Relaxed structures from a DFT study of an In vacancy near the interface of Al2O3 on In-terminated InP(001)

They can include metastable forms and reference structures, such as a clean host or a free molecule. Learned potentials proposed many of the starting structures, and made any amorphous part.

A periodic cell (Al58H2In55O98P48, charge +1), relaxed in r2SCAN:
261
Lattice="11.8136 0 0 0 11.8136 0 0.3338 0.4991 31.6408" pbc="T T T"
In 6.42 5.677 0.016
In 0.482 0.124 0.072
O 7.809 10.796 0.141
In 8.945 3.021 0.157
In 2.719 3.271 0.238
In 11.46 6.259 0.179
In 5.99 0.006 0.436
In 8.86 9.177 0.912
In 2.875 9.057 1.006
P 4.469 4.726 1.577
P 7.339 1.755 1.708
P 10.235 4.618 1.725
P 7.266 7.427 1.808
P 10.59 10.742 1.847
P 1.498 1.69 1.853
P 1.292 7.39 1.879
P 4.461 10.627 2.074
In 8.908 0.28 3.17
In 5.815 3.231 3.18
In 11.77 3.177 3.204
In 2.998 6.037 3.236
In 8.79 6.033 3.309
In 11.781 9.093 3.34
In 5.891 8.945 3.35
In 2.887 0.306 3.456
P 7.426 10.542 4.636
P 10.298 1.743 4.748
P 1.482 4.595 4.731
P 4.44 1.773 4.838
P 7.33 4.547 4.807
P 4.343 7.558 4.803
P 10.302 7.555 4.769
P 1.403 10.574 4.881
In 5.934 0.153 6.149
In 5.861 6.068 6.22
In 11.821 6.076 6.221
In 8.804 9.07 6.176
In 11.717 0.301 6.305
In 8.87 3.127 6.304
In 2.855 3.158 6.337
In 2.901 9.077 6.265
P 7.347 7.594 7.644
P 4.446 4.594 7.741
P 1.409 7.627 7.723
P 4.399 10.592 7.662
P 7.495 1.438 7.792
P 10.359 4.606 7.754
P 10.09 10.658 7.782
P 1.291 1.769 7.887
P 8.856 0.194 9.123
In 2.953 0.294 9.133
In 2.962 6.145 9.15
In 8.872 6.163 9.101
In 5.904 9.115 9.074
In 6.008 3.136 9.193
In 11.723 9.136 9.184
In 11.531 3.131 9.566
P 7.517 10.68 10.36
P 4.463 1.722 10.627
P 7.528 4.624 10.609
P 1.485 4.711 10.639
P 4.506 7.607 10.589
P 10.369 7.58 10.645
P 1.478 10.603 10.591
In 9.35 3.172 11.792
In 6.115 0.356 12.013
In 3.012 9.089 12.026
In 8.93 9.167 11.989
In 3.025 3.285 12.05
In 6.055 6.153 12.06
In 11.926 6.191 12.189
In 0.252 11.972 12.318
P 7.68 1.866 13.37
P 4.564 10.602 13.352
P 4.563 4.692 13.52
P 7.499 7.681 13.521
P 10.329 10.634 13.541
P 1.561 1.874 13.603
P 10.43 4.692 13.612
P 1.571 7.718 13.621
In 3.144 0.277 14.851
In 6.019 9.223 14.924
In 8.919 0.376 15.038
In 6.095 3.224 14.953
In 3.112 6.181 14.981
In 9.006 6.228 15.097
In 11.752 9.089 15.082
In 11.805 3.236 15.194
P 1.455 10.807 16.291
P 4.799 1.474 16.355
P 4.637 7.657 16.433
P 7.318 10.802 16.431
P 1.76 4.622 16.48
P 7.518 4.633 16.562
P 10.432 1.656 16.673
P 10.549 7.524 16.675
In 2.967 9.192 17.436
In 8.86 9.145 17.508
In 3.135 2.798 17.608
In 6.372 6.446 17.911
In 0.378 0.404 18.192
In 8.855 3.01 18.168
O 1.514 7.95 18.324
In 6.08 0.321 18.456
In 1.304 5.943 18.549
O 7.318 8.129 18.558
O 1.53 2.04 18.767
O 7.783 1.409 19.134
O 4.412 3.336 19.141
H 9.546 4.074 19.332
O 2.596 10.176 19.293
O 8.595 10.259 19.343
O 4.302 0.688 19.718
O 3.229 5.97 19.694
Al 1.253 8.93 19.76
O 5.597 10.242 19.765
O 5.959 5.892 19.916
Al 7.121 9.298 19.889
O 0.696 4.565 19.975
Al 4.542 4.83 19.995
O 11.366 9.334 19.96
O 11.526 11.786 20.1
Al 1.113 2.876 20.263
Al 10.073 10.659 20.314
Al 3.929 10.848 20.295
Al 4.367 2.229 20.738
O 11.893 7.029 20.739
Al 7.94 1.418 20.951
O 11.383 2.457 21.007
O 6.228 2.185 21.105
O 2.32 8.374 21.087
O 2.587 2.904 21.238
Al 3.03 6.819 21.223
O 9.502 0.451 21.333
Al 0.409 5.509 21.439
O 7.129 8.238 21.358
Al 6.169 6.722 21.519
Al 10.954 8.352 21.514
O 4.717 4.027 21.572
O 9.541 9.566 21.615
O 8.502 3.054 21.701
Al 11.338 0.79 21.808
O 3.165 10.669 21.98
Al 10.227 3.252 22.137
Al 6.677 3.666 22.122
O 4.514 6.878 22.134
O 7.267 11.947 22.122
O 2.092 5.625 22.179
O 4.253 1.177 22.331
O 10.867 4.891 22.395
O 1.208 0.898 22.55
O 6.887 5.437 22.523
Al 3.034 4.044 22.613
O 9.831 7.392 22.62
Al 2.148 9.279 22.627
Al 8.435 8.574 22.67
O 0.331 9.108 22.66
Al 5.921 1.053 22.813
Al 8.915 11.508 23.008
Al 2.831 12.147 22.99
O 10.806 11.473 23.23
O 10.932 2.295 23.454
O 6.453 2.664 23.568
Al 10.185 6.025 23.649
O 1.564 3.705 23.771
O 2.851 8.086 23.777
O 4.116 4.715 23.888
O 8.494 9.98 23.861
Al 0.982 2.022 23.968
Al 3.768 6.532 24.004
O 7.567 7.699 24.005
Al 11.749 10.236 23.992
O 8.761 1.106 24.158
Al 7.157 6.013 24.239
O 1.77 10.329 24.25
O 8.87 5.187 24.441
O 2.75 1.226 24.542
O 6.09 0.421 24.583
O 11.667 6.349 24.593
Al 7.262 1.731 24.809
Al 1.124 5.085 24.876
O 5.281 6.837 24.854
Al 10.227 1.625 25.105
Al 8.129 8.949 25.288
Al 2.366 8.955 25.253
O 12.014 1.401 25.421
Al 4.995 4.504 25.401
O 6.726 4.747 25.411
O 2.562 5.936 25.389
O 10.956 9.558 25.411
O 6.32 9.557 25.588
O 9.4 7.58 25.751
Al 8.455 4.123 25.897
Al 11.322 7.757 25.875
O 10.151 3.309 25.98
Al 3.641 1.369 26.071
O 4.573 2.927 26.147
Al 5.374 8.152 26.055
Al 6.032 11.232 26.056
O 7.758 2.492 26.259
O 1.205 8.3 26.382
O 3.694 8.722 26.369
O 9.678 0.458 26.504
O 0.993 4.263 26.46
O 4.515 11.786 26.748
O 8.547 9.71 26.902
Al 10.223 10.507 26.89
Al 0.705 0.959 27.011
O 4.461 5.297 27.01
Al 2.579 5.066 27.152
O 11.057 6.527 27.202
Al 9.29 6.636 27.237
O 12.02 11.156 27.248
O 2.345 1.424 27.319
Al 11.359 3.58 27.251
O 6.524 7.442 27.255
O 8.608 5.038 27.441
O 6.884 12.074 27.413
Al 8.372 1.275 27.603
Al 2.562 8.066 27.754
Al 4.777 3.619 27.908
O 11.496 1.984 28.059
O 1.891 6.406 28.113
Al 5.518 6.308 28.271
Al 7.626 8.847 28.262
O 3.036 3.776 28.385
O 10.773 9.411 28.432
Al 5.338 12.14 28.538
O 4.846 2.049 28.64
O 6.126 4.607 28.649
Al 12.05 6.126 28.564
O 4.119 7.524 28.555
O 6.057 9.669 28.648
O 8.809 7.46 28.664
O 8.55 2.668 28.77
O 11.631 4.423 28.832
Al 0.374 10.349 28.782
Al 7.858 4.245 28.91
O 1.967 9.503 28.858
Al 3.027 1.903 28.952
O 9.16 12.11 29.061
O 3.641 11.926 29.349
Al 10.611 1.213 29.424
Al 5.138 8.534 29.588
Al 9.977 8.38 29.688
O 11.459 7.111 29.819
O 8.445 9.526 29.782
O 6.085 7.069 29.946
O 11.755 11.702 29.902
Al 2.985 10.479 29.979
Al 7.992 11.188 30.015
O 6.396 12.012 30.029
O 1.71 2.15 30.169
Al 0.524 3.483 30.187
O 8.091 4.816 30.625
O 10.873 2.467 30.743
O 4.135 9.353 30.736
H 4.268 2.962 30.915
O 1.233 4.721 31.226
O 2.061 10.809 31.432
O 10.303 8.38 31.453

A periodic cell (Al58H2In55O98P48, charge +2, net moment 1 μB), relaxed in r2SCAN:
261
Lattice="11.8136 0 0 0 11.8136 0 0.3338 0.4991 31.6408" pbc="T T T"
In 6.463 5.684 0.002
In 0.544 0.134 0.051
In 8.992 3.009 0.103
In 11.538 6.255 0.145
O 7.885 10.841 0.108
In 2.768 3.27 0.194
In 6.068 0.046 0.41
In 8.911 9.196 0.845
In 2.987 9.074 1.008
P 4.541 4.714 1.556
P 7.428 1.763 1.707
P 10.293 4.613 1.68
P 1.593 1.68 1.845
P 1.397 7.382 1.824
P 7.337 7.454 1.794
P 10.649 10.757 1.808
P 4.625 10.606 2.073
In 0.042 3.2 3.133
In 8.976 0.259 3.151
In 5.923 3.26 3.152
In 3.107 6.06 3.196
In 0.049 9.081 3.229
In 8.86 6.038 3.257
In 3.072 0.322 3.386
In 6.065 8.975 3.419
P 10.335 1.778 4.719
P 1.594 4.581 4.659
P 10.42 7.545 4.679
P 1.586 10.499 4.747
P 4.629 1.751 4.809
P 7.407 4.588 4.798
P 4.456 7.574 4.784
P 7.632 10.552 4.779
In 0.276 0.462 5.907
In 0.119 6.078 6.105
In 6.1 0.19 6.239
In 3.056 3.193 6.213
In 5.973 6.131 6.233
In 8.91 3.163 6.31
In 9.084 9.021 6.261
In 3.048 9.083 6.269
P 1.513 7.584 7.63
P 1.512 1.728 7.692
P 4.496 4.658 7.715
P 10.388 4.721 7.655
P 7.454 7.669 7.688
P 4.502 10.619 7.676
P 7.54 1.61 7.93
In 11.76 9.008 9.037
In 11.75 3.166 9.121
In 6.006 9.193 9.138
In 2.979 0.227 9.155
P 8.889 0.282 9.175
In 5.929 3.19 9.243
In 2.986 6.137 9.16
In 8.894 6.165 9.15
P 10.117 1.637 10.516
P 1.365 10.579 10.494
P 7.524 10.865 10.508
P 4.382 1.752 10.643
P 1.418 4.683 10.591
P 7.402 4.732 10.62
P 4.476 7.681 10.571
P 10.325 7.658 10.631
In 2.878 9.091 11.987
In 11.735 0.22 12.052
In 5.94 0.368 12.11
In 2.9 3.256 12.095
In 8.832 3.259 12.114
In 5.939 6.224 12.099
In 11.823 6.165 12.145
In 8.874 9.21 12.061
P 4.411 10.569 13.373
P 1.37 1.789 13.497
P 4.47 4.689 13.508
P 7.417 7.706 13.545
P 7.414 1.809 13.599
P 10.34 4.68 13.61
P 1.467 7.684 13.585
P 10.288 10.627 13.592
In 2.949 0.26 14.818
In 3.039 6.19 14.962
In 5.914 9.234 14.958
In 8.869 0.337 15.114
In 5.883 3.231 15.089
In 8.913 6.222 15.121
In 11.656 9.05 15.094
In 11.725 3.16 15.17
P 1.354 10.758 16.307
P 4.656 1.371 16.354
P 1.739 4.536 16.405
P 4.539 7.651 16.453
P 7.247 10.77 16.476
P 7.418 4.628 16.581
P 10.385 1.63 16.718
P 10.477 7.479 16.697
In 2.865 9.174 17.494
In 3.082 2.729 17.639
In 8.811 9.12 17.55
In 6.303 6.457 17.921
In 0.373 0.342 18.248
In 8.792 3.003 18.177
O 1.439 7.869 18.342
In 6.019 0.294 18.487
In 1.38 5.849 18.464
O 7.251 8.127 18.584
O 1.458 2.041 18.785
O 7.728 1.398 19.14
O 4.386 3.313 19.136
H 9.473 4.092 19.323
O 2.477 10.148 19.317
O 8.527 10.259 19.373
O 4.232 0.673 19.726
O 3.238 5.956 19.68
Al 1.104 8.747 19.831
O 5.518 10.225 19.773
O 5.95 5.875 19.928
Al 7.051 9.302 19.91
O 11.245 9.327 19.946
O 0.667 4.608 19.962
Al 4.539 4.804 19.99
O 11.489 11.778 20.14
Al 1.068 2.906 20.271
Al 10.009 10.686 20.328
Al 3.835 10.824 20.288
Al 4.328 2.216 20.75
O 11.922 7.138 20.775
Al 7.904 1.421 20.96
O 11.344 2.479 21.004
O 6.194 2.179 21.113
O 2.337 8.365 21.092
O 2.553 2.922 21.23
Al 3.043 6.811 21.214
O 9.469 0.477 21.342
Al 0.398 5.572 21.417
O 7.097 8.248 21.38
Al 6.158 6.715 21.526
Al 10.887 8.412 21.55
O 4.694 4.024 21.573
O 8.47 3.069 21.7
O 9.49 9.637 21.674
Al 11.305 0.815 21.822
O 3.131 10.675 21.986
Al 10.198 3.287 22.132
Al 6.654 3.666 22.126
O 4.509 6.876 22.145
O 7.235 11.943 22.129
O 2.079 5.635 22.16
O 4.219 1.186 22.342
O 10.848 4.937 22.36
O 6.876 5.437 22.532
O 1.183 0.917 22.555
Al 3.016 4.056 22.607
O 9.795 7.424 22.623
O 0.313 9.16 22.643
Al 2.137 9.279 22.622
Al 8.386 8.602 22.699
Al 5.891 1.056 22.818
Al 8.89 11.505 23.012
Al 2.801 12.146 23
O 10.782 11.508 23.259
O 10.911 2.328 23.449
O 6.424 2.671 23.573
Al 10.175 6.05 23.642
O 1.551 3.725 23.768
O 2.836 8.094 23.784
O 4.101 4.721 23.886
O 8.462 9.997 23.901
Al 0.97 2.047 23.962
Al 3.762 6.541 24.007
O 7.553 7.705 24.031
Al 11.747 10.271 23.996
O 8.738 1.12 24.153
Al 7.155 6.016 24.244
O 1.765 10.345 24.257
O 8.874 5.196 24.438
O 2.736 1.234 24.548
O 6.069 0.431 24.59
O 11.665 6.37 24.577
Al 7.243 1.743 24.811
Al 1.118 5.103 24.873
O 5.274 6.835 24.862
Al 10.217 1.625 25.085
Al 2.365 8.97 25.258
Al 8.126 8.952 25.315
O 12.006 1.419 25.412
Al 4.997 4.504 25.388
O 6.729 4.747 25.411
O 2.559 5.946 25.392
O 10.959 9.566 25.406
O 6.322 9.559 25.611
O 9.405 7.589 25.757
Al 8.459 4.125 25.892
Al 11.326 7.77 25.872
O 10.147 3.307 25.982
Al 3.651 1.368 26.06
O 4.579 2.928 26.143
Al 5.378 8.151 26.059
Al 6.039 11.237 26.058
O 7.755 2.497 26.264
O 1.209 8.312 26.393
O 3.699 8.729 26.37
O 9.685 0.46 26.489
O 0.994 4.272 26.456
O 4.527 11.792 26.759
O 8.562 9.712 26.925
Al 10.232 10.514 26.884
Al 0.719 0.961 26.988
O 4.47 5.295 27.007
Al 2.59 5.065 27.14
Al 11.366 3.572 27.24
O 11.067 6.52 27.185
Al 9.302 6.631 27.233
O 12.032 11.161 27.236
O 2.358 1.419 27.312
O 6.541 7.442 27.256
O 8.614 5.037 27.438
O 6.9 12.075 27.413
Al 8.389 1.28 27.592
Al 2.579 8.066 27.751
Al 4.787 3.622 27.899
O 11.524 1.981 28.056
O 1.913 6.404 28.111
Al 5.533 6.305 28.262
Al 7.658 8.836 28.277
O 3.042 3.772 28.381
O 10.801 9.404 28.422
Al 12.069 6.115 28.536
O 4.143 7.529 28.55
Al 5.359 12.152 28.531
O 4.864 2.057 28.642
O 6.135 4.607 28.651
O 8.837 7.452 28.671
O 6.109 9.672 28.673
O 8.558 2.663 28.783
O 11.646 4.417 28.825
Al 0.403 10.342 28.759
Al 3.048 1.895 28.934
Al 7.866 4.242 28.901
O 1.992 9.503 28.868
O 9.199 12.1 29.036
O 3.665 11.928 29.348
Al 10.653 1.189 29.413
Al 5.17 8.533 29.581
Al 10.025 8.368 29.679
O 11.483 7.091 29.8
O 8.492 9.516 29.81
O 6.11 7.067 29.943
O 11.806 11.689 29.896
Al 3.014 10.481 29.982
Al 8.023 11.185 29.984
O 6.43 12.022 30.018
O 1.754 2.149 30.177
Al 0.562 3.479 30.162
O 8.121 4.818 30.616
O 10.923 2.449 30.732
O 4.174 9.358 30.727
H 4.343 2.968 30.904
O 1.277 4.713 31.211
O 10.39 8.39 31.444
O 2.141 10.828 31.468

A periodic cell (Al58H2In55O98P48, charge +3), relaxed in r2SCAN:
261
Lattice="11.8136 0 0 0 11.8136 0 0.3338 0.4991 31.6408" pbc="T T T"
O 7.502 10.61 0.037
In 9.002 3.022 0.219
In 2.707 3.13 0.215
In 11.638 6.156 0.159
In 5.929 0.115 0.297
In 8.784 9.079 0.576
In 2.888 9.083 0.88
P 4.463 4.619 1.54
P 10.5 10.662 1.637
P 7.368 1.714 1.673
P 10.316 4.595 1.725
P 7.272 7.364 1.718
P 1.472 1.594 1.846
P 1.401 7.372 1.821
P 4.502 10.62 1.961
In 8.931 0.187 3.05
In 5.866 3.19 3.139
In 11.762 9.077 3.111
In 11.807 3.139 3.171
In 3.081 6.024 3.179
In 8.796 5.981 3.203
In 5.92 8.933 3.222
In 2.977 0.251 3.369
P 10.386 7.499 4.617
P 7.451 10.544 4.62
P 10.259 1.687 4.69
P 1.55 4.561 4.658
P 1.474 10.433 4.724
P 4.545 1.696 4.783
P 7.356 4.537 4.772
P 4.427 7.543 4.75
In 0.256 0.462 5.875
In 8.63 8.741 5.858
In 11.864 6.029 6.112
In 6.024 0.16 6.22
In 3.01 3.158 6.202
In 5.904 6.06 6.208
In 2.995 9.046 6.222
In 8.852 3.094 6.276
P 10.359 4.63 7.63
P 1.495 7.528 7.626
P 4.462 10.555 7.648
P 1.488 1.676 7.687
P 4.475 4.587 7.713
P 7.396 7.59 7.694
P 7.511 1.542 7.913
In 2.999 0.2 9.137
P 8.88 0.213 9.15
In 11.733 3.106 9.133
In 8.916 6.099 9.119
In 5.972 9.166 9.14
In 5.935 3.14 9.247
In 2.989 6.064 9.164
In 0.269 8.758 9.423
P 10.102 1.569 10.505
P 7.512 10.816 10.498
P 4.381 1.711 10.646
P 1.404 4.627 10.597
P 7.413 4.698 10.603
P 4.468 7.632 10.57
P 1.462 10.588 10.605
P 10.297 7.577 10.68
In 11.716 0.19 12.103
In 5.944 0.332 12.121
In 2.892 3.201 12.113
In 8.83 3.214 12.112
In 5.952 6.185 12.092
In 2.949 9.039 12.079
In 8.854 9.19 12.091
In 11.824 6.076 12.203
P 4.447 10.541 13.43
P 1.371 1.743 13.528
P 4.481 4.653 13.489
P 7.412 1.777 13.598
P 10.331 4.613 13.638
P 1.468 7.631 13.609
P 7.401 7.672 13.558
P 10.266 10.597 13.615
In 2.941 12.021 14.868
In 3.073 6.147 14.968
In 5.929 9.199 15.022
In 5.895 3.217 15.09
In 8.898 6.181 15.126
In 11.628 9.001 15.104
In 8.9 0.375 15.16
In 11.669 3.055 15.223
P 4.697 1.329 16.341
P 1.336 10.678 16.329
P 1.798 4.416 16.35
P 4.54 7.603 16.509
P 7.29 10.749 16.491
P 7.432 4.6 16.596
P 10.461 7.435 16.704
P 10.472 1.495 16.792
In 2.85 9.114 17.553
In 8.854 9.122 17.597
In 3.142 2.653 17.67
In 6.371 6.452 17.943
In 8.899 2.955 18.137
In 1.558 5.729 18.384
O 1.386 7.781 18.369
In 6.095 0.305 18.463
O 7.28 8.137 18.629
In 0.95 11.765 18.634
O 1.558 1.94 18.867
O 4.399 3.371 19.148
O 7.755 1.423 19.152
O 2.648 10.438 19.175
H 9.486 4.098 19.289
O 8.538 10.281 19.414
O 4.336 0.766 19.717
O 3.3 6.019 19.679
O 5.573 10.27 19.806
O 0.736 4.608 19.936
Al 0.767 8.347 19.881
Al 7.077 9.325 19.942
Al 4.585 4.849 20.002
O 5.994 5.912 19.962
O 11.085 9.246 19.962
Al 1.113 2.891 20.285
Al 3.947 10.935 20.293
O 11.581 11.669 20.31
Al 9.991 10.728 20.384
Al 4.364 2.271 20.766
O 11.76 7.092 20.869
Al 7.925 1.451 20.96
O 11.365 2.492 20.98
O 2.217 8.392 20.961
O 6.216 2.215 21.14
Al 3.069 6.894 21.2
O 9.491 0.518 21.339
O 2.589 2.976 21.266
Al 0.43 5.528 21.409
O 7.103 8.293 21.43
O 4.734 4.076 21.59
Al 6.175 6.758 21.552
Al 10.756 8.446 21.648
O 8.484 3.104 21.699
O 9.435 9.729 21.791
Al 11.312 0.852 21.874
O 3.126 10.703 21.925
Al 10.211 3.297 22.101
Al 6.681 3.701 22.136
O 2.098 5.698 22.118
O 7.254 11.968 22.129
O 4.524 6.999 22.152
O 4.235 1.173 22.329
O 10.868 4.939 22.346
O 6.913 5.477 22.546
Al 2.071 9.34 22.5
O 1.196 0.966 22.556
Al 3.053 4.139 22.622
O 0.254 9.188 22.634
O 9.708 7.449 22.7
Al 5.91 1.098 22.804
Al 8.306 8.657 22.799
Al 8.867 11.507 23.042
Al 2.796 12.156 23.006
O 10.748 11.566 23.318
O 10.929 2.34 23.415
O 6.441 2.714 23.586
Al 10.227 6.047 23.625
O 2.757 8.159 23.693
O 1.569 3.802 23.777
O 4.129 4.875 23.865
Al 1.009 2.104 23.962
Al 3.753 6.675 24.026
O 8.379 10.027 24.008
Al 11.722 10.32 23.987
O 7.471 7.722 24.107
O 1.741 10.465 24.143
O 8.729 1.16 24.161
Al 7.328 5.996 24.223
O 8.947 5.17 24.425
O 2.744 1.338 24.516
O 6.068 0.457 24.558
O 11.69 6.404 24.56
Al 7.235 1.775 24.825
Al 1.142 5.152 24.907
Al 10.241 1.632 25.053
O 5.12 6.905 25.102
Al 2.315 9.094 25.143
O 12.024 1.473 25.404
Al 5.003 4.798 25.414
O 6.773 4.85 25.44
O 2.585 5.993 25.432
Al 8.044 8.943 25.426
O 10.952 9.588 25.385
O 9.405 7.576 25.79
O 6.271 9.578 25.801
Al 8.493 4.118 25.901
Al 11.326 7.807 25.852
Al 3.618 1.557 26.033
O 10.167 3.314 25.951
Al 5.952 11.287 26.014
O 4.528 3.141 26.12
O 7.737 2.516 26.303
Al 5.259 8.216 26.342
O 1.208 8.365 26.289
O 3.617 9.024 26.255
O 9.692 0.459 26.472
O 1.005 4.359 26.5
O 4.486 11.964 26.718
Al 10.268 10.523 26.879
Al 0.69 1.043 27.006
O 8.628 9.693 27
O 4.534 5.424 27.131
Al 11.354 3.639 27.244
Al 2.637 5.169 27.162
O 11.152 6.562 27.18
O 12.038 11.221 27.201
O 2.324 1.572 27.29
Al 9.385 6.607 27.262
O 6.777 7.487 27.342
O 6.838 12.084 27.363
O 8.738 4.993 27.458
Al 8.373 1.193 27.555
Al 2.575 8.257 27.619
Al 4.81 3.736 27.882
O 11.486 2.053 28.068
O 2.048 6.567 28.11
Al 5.737 6.306 28.249
O 4.424 7.876 28.156
O 3.057 3.896 28.416
Al 7.911 8.739 28.368
O 10.903 9.371 28.391
Al 5.305 0.523 28.457
Al 0.382 6.18 28.512
O 4.831 2.192 28.622
O 6.291 4.578 28.584
Al 0.389 10.448 28.75
O 8.812 2.591 28.763
O 11.668 4.502 28.831
O 9.021 7.363 28.772
O 1.999 9.616 28.769
Al 3.016 2.019 28.909
Al 8.001 4.156 28.902
O 9.035 11.999 29.012
O 6.531 9.679 29.055
O 3.639 12.031 29.282
Al 10.386 1.326 29.35
Al 5.274 8.583 29.566
Al 10.253 8.312 29.729
O 11.733 7.168 29.81
O 11.659 11.798 29.825
O 8.799 9.468 29.941
Al 3.013 10.564 29.884
Al 7.776 10.988 29.874
O 6.346 12.156 29.914
O 5.923 6.97 29.967
O 1.743 2.217 30.175
Al 0.504 3.5 30.156
O 8.123 4.731 30.624
O 4.144 9.386 30.595
O 10.867 2.491 30.744
H 4.349 2.728 31.072
O 1.256 4.694 31.241
O 2.061 10.851 31.335
O 10.464 8.194 31.533
In 0.745 0.637 31.61
In 6.728 6.057 31.637
